Simulation summary

According to PBEsol, CaPbO3 (C2/m) has a conduction-band effective mass of 0.30 m_0.